Computed values

r2SCAN gives an O atom (bonded to 1 In and 2 Ga; 3.53 Å from the defect) at interstitial H (charge -1; as a hydroxyl; nearest metals Ga at 2.3 Å, Zn at 2.6 Å, In at 2.7 Å, Ga at 2.8 Å and In at 2.8 Å) in non-crystalline In–Ga–Zn oxide with [In]:[Ga]:[Zn] = 3:1:2 (remark: not checked against measurements; a learned potential made the glass; it may ionize in a larger cell; metals trap two of the electrons, and in HSE06 such forms are almost never as stable as charge +1; without the cell's charged background, about 0.2 eV higher per unit of positive charge; with the core hole its sign may differ) an initial-state contribution to the O 1s binding energy shift from the average over O atoms in the defect-free film of 0.21 eV and an O 1s binding energy shift without final-state effects, relative to the same atom in the absence of the defect of 0.10 eV.
r2SCAN+rVV10 gives the band of the O-H stretch of hydrogen-bonded OH bonded to Ge (mixed with the O-H stretch of hydrogen-bonded OH bonded to Si; the lower in wavenumber of 2 such; one mode per cell) at the reacting site before the step Ge-O-H* + HfCl4 → Ge-O-HfCl3* + HCl (earlier: GeCl4 binds at O-H and loses Cl as HCl, then H2O replaces the grafted group's Cl with OH, releasing HCl (three times)) on α-cristobalite SiO2(101) slab bearing 4.9 single silanols (≡Si-OH) per square nanometer of surface (1.6 nm² cell) (remark: such values missed their lab check in r2SCAN+rVV10) a harmonic frequency ω of 3361 cm⁻¹ and a harmonic band position after H → D exchange of 2451 cm⁻¹.
r2SCAN+rVV10 predicts that an isolated H adatom on Mo(211) (remark: this method missed its lab check on barriers; the slab's magnetism may be an artefact) has a surface migration energy by the hopping mechanism, easiest direction of 0.418 eV and a ΔE_hop, second easiest direction of 0.489 eV.
ωB97M-V//r2SCAN+rVV10 gives the reaction O-H* + ZrCp(NMe2)3 → O-Zr(C5H5)(NMe2)2* + HNMe2 (first ligand exchange) on hydroxylated monoclinic ZrO2(-111) with 2.3 singly coordinated (terminal) OH, 2.3 bridging OH and 2.3 H2O per nm² (1.33 nm² cell) (remark: not checked against measurements; includes a rearrangement after desorption) a ΔE_des of the gaseous product of -0.29 eV.
harmonic transition-state theory on RPBE//rev-vdW-DF2 gives HCHO* → CH2* + O* on Ru(0001) already carrying 9.8 × 10¹⁴ CO/cm² (1.02 nm² cell) (remark: any barrier to entering the layer is left out) a log10 of the reactive sticking coefficient at 300 °C, neglecting site blocking by the layer of -15.4.
r2SCAN on HSE06 geometries predicts that Ca on Al's site next to Ga on Al's site in wurtzite AlN in P63mc (charge 0, spin 1/2, about C1 symmetry, nucleus: Al with 4 N at 1.86 to 1.93 Å, 1.93 Å from the atom with the most spin) (remark: the isotropic part lacks core polarization) has an isotropic component of the aluminum-27 hyperfine interaction of -21.5 MHz and a ²⁷Al dipolar hyperfine coupling b (A∥ = a_iso + 2b) of 0.69 MHz.
r2SCAN-D4//ωB97X-D3(BJ) predicts that gaseous NbCl4(NHtBu) (name: (tert-butylamido)tetrachloroniobium) (remark: not checked against measurements) has a vertical IP of 9.38 eV, an EA_v of 2.00 eV, an adiabatic electron affinity EA_ad of 2.58 eV and a vertical detachment energy of the anion of 2.79 eV.
HSE06 gives Zr on Hf's site next to interstitial O in HfO2 in Pca21 (charge -1, spin 1/2, about C1 symmetry, nucleus: Zr with 8 O at 2.05 to 2.32 Å, part of the defect, 4.3 Å from the atom with the most spin) (remark: this charge is never the stable one; the isotropic part is numerically unsure by about 3 MHz; the electron may be partly the host's own; the isotropic part lacks core polarization) an A(⁹¹Zr) principal value (smallest in magnitude) of -4.39 MHz, an A(⁹¹Zr) principal value (middle in magnitude) of -4.56 MHz and a ⁹¹Zr principal hyperfine coupling constant of largest magnitude of -18.7 MHz.
PBEsol ΔSCF on r2SCAN+rVV10 geometries predicts that a Cl atom (in BCl2; bonded to B, and to Al of the surface) of the adsorbed product of the step BCl3 → BCl2* + Cl* on bare α-Al2O3(0001) (coverage 0.73 per nm²) (remark: its lab check passed, but had no case like this; the product may have lower forms) has a Cl 2p3/2 binding energy (referenced to the vacuum level of the adsorbate-free surface, calibrated to one measured line) of 206.93 eV.
dielectric-dependent r2SCAN hybrid on r2SCAN geometries predicts that Zr_i at the core of the undissociated 60° dislocation in silicon in Fd-3m (Burgers vector 1/2⟨110⟩, line along ⟨110⟩, glide plane (111), core structure: glide set, with a 5/7 ring and its core atoms paired along the line, one defect per 15.4 Å of line) (remark: the same calculation in r2SCAN missed its lab check) has a binding energy to the dislocation in charge state +1 (positive = attractive) of 1.51 eV.
HISS predicts that a vacant O site adjacent to a Li dopant on a Ga site in monoclinic gallium(III) oxide (on the O site with 3 Ga neighbours at a mean 1.91 Å and the Ga site with 6 O neighbours at a mean 2.00 Å, net spin 1 μB at charge -1 and 0 μB at charge -2, in a metastable form at charge -2) (remark: one charge is never the lowest (negative U); such values missed their lab check) has a Franck–Condon relaxation energy in charge state -1 after a vertical transition from charge state -2 of 2.18 eV and a Franck–Condon relaxation energy in charge state -2 after a vertical transition from charge state -1 of 1.53 eV.
PBEsol ΔSCF on r2SCAN+rVV10 geometries gives a C atom (bonded to 3 H and C; one of 6 alike) of intact adsorbed 2,2,6,6-tetramethyl-3,5-heptanedione (enol) on uncovered (111) face of copper (coverage 0.67 per nm²) (remark: not checked against measurements) a core-level C 1s binding-energy shift (relative to C bonded to 3 H and C in gaseous Hthd, a mean over 6 such atoms, after adding the adsorbate-free surface's work function) of -0.88 eV.
r2SCAN+rVV10 gives a nearest-neighbor Cl_Se–Cl_Se pair on opposite sides of a free-standing 2H-WSe2 monolayer (remark: not checked against measurements) an association energy (neutral pair from neutral constituents, energy cost of separating the pair) of 0.61 eV.
DD-PBE0 on HSE06 geometries predicts that a H interstitial adjacent to an Al dopant on an Y site in bixbyite yttria (charge +2, spin 1/2, on the Y site with 6 O at a mean 2.28 Å, about C1 symmetry, nucleus: Y with 6 O at 2.19 to 2.41 Å, 2.32 Å from the atom with the most spin) (remark: the isotropic part lacks core polarization) has an isotropic HFCC of ⁸⁹Y of 5.53 MHz and a ⁸⁹Y dipolar hyperfine coupling constant T (A∥ = A_iso + 2T) of 0.23 MHz.
r2SCAN+rVV10 gives the reaction GaCl3(g) → GaCl2* + Cl* (dissociative adsorption; GaCl2 goes to the As atom and Cl to the Ga atom) at two bonded surface atoms (bare Ga and bare As) on clean GaAs(111)A-2×2 (1.66 nm² cell) (remark: this method missed its lab check on barriers; other bonds change too) a reverse activation energy of 0.80 eV.
TASK gives Zn substituting for Hf near the a-HfO2/a-InGa3Zn2O8 interface (1.3 Å into the amorphous HfO2 from interface 2, at a site bonded to 6 O) (remark: one site in one model; a metastable level in HSE06; not converged with the cell's size; the same calculation in HSE06 missed its lab check) a -1/-2 trap level above the valence band edge of amorphous InGa3Zn2O8 of 0.40 eV.
LAK on r2SCAN geometries predicts that MgZnO2 (Pmc21) with H on 3.12% of the O sites (1.3×10²¹ cm⁻³) (ordered alloy, periodic array of neutral dopants, site beside 2 Mg and 2 Zn, at the undoped r2SCAN lattice, site symmetry m, no spin-orbit coupling) (remark: not checked against measurements; another form is close in energy, and other methods may prefer it; the Fermi level is uncertain) has a Fermi level relative to the conduction band minimum of 0.773 eV.
r2SCAN+rVV10//rev-vdW-DF2 predicts that the reaction IrCp(CO)2* + O* → IrCp(CO)* + CO2* on Ir(111) precovered with 7.4 O per nm² (1.61 nm² cell) (remark: the same calculation in rev-vdW-DF2 missed its lab check on clean surfaces' barriers; the barrier may be far too high, as the path may not begin at the reactant's lowest pose) has a reaction barrier referenced to the separately adsorbed reactants of 1.23 eV.
optB88-vdW//rev-vdW-DF2 gives the reaction Ta(NH2)Cp(CO)2* → Ta(NH2)Cp(CO)* + CO* on N-terminated ε-TaN(10-11) (remark: the same calculation in rev-vdW-DF2 missed its lab check) an activation energy (Ea) relative to the adsorbed reactant state of 0.32 eV.
harmonic transition-state theory on RPBE//rev-vdW-DF2 gives the dissociation of adsorbed cyclopentadienylaluminium dichloride into adsorbed AlCl2 and adsorbed cyclopentadienyl on the (110) surface of Al/Ru-terminated RuAl (remark: a lower minimum than the products' lies just after the saddle) a lg(k_rev/s⁻¹) at 300 °C, site-normalised, unit coverages of 8.8.
r2SCAN+rVV10//rev-vdW-DF2 gives the reaction SiI* + H* → HI* + Si* on Si-terminated HfSi(210) (axes b < c < a) (remark: not checked against measurements) a reaction energy at infinite separation of the adsorbed species of 0.93 eV.
r2SCAN predicts that Se on O's site in B-Nb2O5 in C2/c (on the 8f site with 2 Nb neighbours at a mean 1.94 Å) has a d_min(Se–O), q = +2 of 1.83 Å, a distance of the Se atom from the lattice site, charge +2 of 0.69 Å, a d_min(Se–Nb), q = 0 of 2.29 Å and a distance of the Se atom from the lattice site, charge 0 of 0.49 Å.
rev-vdW-DF2 on r2SCAN+rVV10 geometries predicts that the reaction Hf-O + H2 → Hf-H + H-O of one molecule with one Hf-O bond in a-HfAl2O5 (at one 1.93 Å bond picked for a low transition state, with the attacked Hf bonded to 7 O, and the leaving O to 2 Hf at an angle of 150° to the bond) (remark: the same calculation in r2SCAN+rVV10 missed its lab check on reaction energies; a learned potential made the glass; the search is unsure in glasses with a metal; the attacked bond doesn't fully break) has an energy change on reaction, starting from the free gas and the gas-free glass (negative when favoured) of 1.24 eV.
PBEsol predicts that Al/V co-substituted Pca2₁ HfO2 (Al on 9.38% of cation sites, V on 9.38% of cation sites) (stress-free, one quasi-random Hf26Al3V3O64 cell, single domain, axis 1 the long one and 3 along the polarization as counted from fluorite) (remark: not checked against measurements) has an elastic constant C44 of 65 GPa, an elastic constant C55 of 45 GPa and an elastic constant C66 of 74 GPa.